Computed values

Calculations on tetragonal Bi2TlNa (P4/mmm, tetragonal) with r2SCAN+rVV10 yield a net magnetic moment of 0.0 μB per atom.

Calculations on CsV2O5 (P21/m) with r2SCAN yield a net magnetic moment of 0.1 μB per atom.

Calculations on cubic Ir4Na3Ge4 (I-43m, cubic) with r2SCAN yield a net magnetic moment of 0.0 μB per atom.

Calculations on cubic Ga2CaO4 (Fd-3m, cubic) with r2SCAN+U yield a net magnetic moment of 0.0 μB per atom.

Calculations on tetragonal Bi2Tl3O4Br3 (P4/mmm, tetragonal) with r2SCANh yield a net magnetic moment of 0.0 μB per atom.

With HSE06, we obtain for monoclinic AlFeSb2O8 (P2/m, monoclinic) a net magnetic moment of 0.0 μB per atom.

Calculations on orthorhombic CoGdSi2 (Cmcm, orthorhombic) with PBE yield a net magnetic moment of 0.0 μB per atom.

Calculations on rhombohedral Ta2CN (R-3m, rhombohedral) with r2SCAN yield a net magnetic moment of 0.0 μB per atom.

With r2SCAN, we obtain for monoclinic Co2NbB (P21/c, monoclinic) a net magnetic moment of 0.0 μB per atom.

With r2SCAN, we obtain for orthorhombic MgYbGe (Pnma, orthorhombic) a net magnetic moment of 0.0 μB per atom.

Calculations on Ca5Fe3O12 (P-1) with r2SCAN+U yield a net magnetic moment of 0.5 μB per atom.

With r2SCAN, we obtain for tetragonal Mn5N2 (I4/mmm, tetragonal) a net magnetic moment of 0.5 μB per atom.